First-principles data

At the r2SCAN+rVV10 level, a C atom (in C4H11O2Si; bonded to 2 H and 2 C) of the adsorbed product of the step O-Si(nPr)(OMe)2* + H2O → O-Si(nPr)(OH)(OMe)* + MeOH (earlier: Si(nPr)(OMe)3 binds at O-H and loses OMe as MeOH) on amorphous SiO2 bearing 4.1 OH groups per square nanometer (0.69 nm⁻² coverage) (remark: one small patch, and a learned potential made the glass; the surface is metastable, as it has a lower form; the product may have lower forms) shows a shortest C–H bond length of 1.09 Å, a longest C-H bond distance of 1.10 Å, a minimum C–C bond length of 1.52 Å, a length of the longest carbon–carbon bond of 1.54 Å and a z coordinate relative to the highest non-hydrogen atom of the slab without adsorbate of -0.6 Å.
According to r2SCAN+rVV10, a C atom (bonded to 3 H and N; one of 8 alike) of gaseous tetrakis(dimethylamido)molybdenum (Mo(NMe2)4) (gas phase, single molecule) has a shortest C–H bond length of 1.09 Å, a longest C-H bond distance of 1.10 Å and a d(C–N) of 1.45 Å.
According to r2SCAN+rVV10, a C atom (bonded to 3 H and N; one of 4 alike) of intact adsorbed SiMe2(NMe2)2 on hydroxylated monoclinic ZrO2(-111), with 4.5 bridging OH per nm² (coverage 0.75 per nm²) (remark: a bond of the surface opens) has a shortest C–H bond length of 1.08 Å, a longest C-H bond distance of 1.10 Å, a d(C–N) of 1.49 Å and a z coordinate relative to the highest non-hydrogen atom of the slab without adsorbate of 2.0 Å.
At the r2SCAN+rVV10 level, a C atom (bonded to 3 H and C) of intact adsorbed Pt(MeCp)Me3 on adsorbate-free Ru(0001) (0.99 nm⁻² coverage) (remark: partly dissociated, with a bond stretched by over 18%; at best metastable, as a reacted form is lower) shows a shortest C–H bond length of 1.09 Å, a longest C-H bond distance of 1.10 Å, a d_C-C of 1.49 Å and a z coordinate relative to the highest non-hydrogen atom of the slab without adsorbate of 3.5 Å.
At the r2SCAN+rVV10 level, a C atom (bonded to 2 H and C, and to 3 Mo of the surface) of intact adsorbed C2H4 on adsorbate-free Mo(110) (0.89 nm⁻² coverage) (remark: at best metastable, as a reacted form is lower) shows a shortest C–H bond length of 1.10 Å, a longest C-H bond distance of 1.14 Å, a d_C-C of 1.50 Å, a smallest r(C–Mo) to a substrate atom of 2.37 Å, a maximum C–Mo bond distance to the substrate of 2.47 Å and a z coordinate relative to the highest non-hydrogen atom of the slab without adsorbate of 1.8 Å.
At the r2SCAN+rVV10 level, a C atom (bonded to 3 H and Si; one of 3 alike) of intact adsorbed SiMe3(NMe2) on adsorbate-free Ir(111) (0.98 nm⁻² coverage) shows a shortest C–H bond length of 1.09 Å, a longest C-H bond distance of 1.10 Å, a d(C–Si) of 1.86 Å and a z coordinate relative to the highest non-hydrogen atom of the slab without adsorbate of 3.3 Å.
At the r2SCAN+rVV10 level, a C atom (bonded to 2 H and 2 C; one of 2 alike) of intact adsorbed (benzene)(1,3-cyclohexadiene)ruthenium on bare (100) face of TiN (0.86 nm⁻² coverage) (remark: partly dissociated, with a bond stretched by over 18%) shows a shortest C–H bond length of 1.09 Å, a longest C-H bond distance of 1.10 Å, a minimum C–C bond length of 1.51 Å, a length of the longest carbon–carbon bond of 1.54 Å and a z coordinate relative to the highest non-hydrogen atom of the slab without adsorbate of 4.7 Å.
At the r2SCAN+rVV10 level, a C atom (in C4H10Ga; bonded to 3 H and C; C-C 1.52 Å) of reacted GaEt3 (split into C4H10Ga (on W) and C2H5 (on W)) on adsorbate-free W(110) (0.88 nm⁻² coverage) (remark: other products may be lower) shows a shortest C–H bond length of 1.09 Å, a longest C-H bond distance of 1.10 Å and a z coordinate relative to the highest non-hydrogen atom of the slab without adsorbate of 3.5 Å.